* cubic Y2O3 in Ia-3, pair made of a Ca substitutional on Y and a F substitutional on O, charge 0, on the Y site with 6 O at 2.28 Å, atom: Ca with 5 O at 2.29 to 2.36 Å and 1 F at 2.43 Å, part of the defect: r2SCAN meta-GGA Bader charge of Ca (ground state) 1.57 e
* Ta in Im-3m, Ca migration by the vacancy mechanism, on Ta's site, paired with a vacancy of Ta: r2SCAN meta-GGA Bader charge of Ca (at the transition state) 1.13 e, magnetic moment of Ca (at the transition state) 0 μB, relaxation volume (at the transition state) 0.8 Å³, shortest Ca-Ta distance (at the transition state) 2.93 Å
* alpha-Al2O3 in R-3c, Ca on Al's site next to Si on Al's site, charge -2, atom: Ca with 6 O at 2.06 to 2.34 Å, part of the defect: r2SCAN meta-GGA Bader charge of Ca (ground state) 1.49 e
* ZrB2 in P6/mmm, Ca on Zr's site: r2SCAN meta-GGA Bader charge of Ca 1.20 e, magnetic moment of Ca 0 μB, relaxation volume 3.5 Å³, shortest Ca-B distance 2.57 Å, shortest Ca-Zr distance 3.17 Å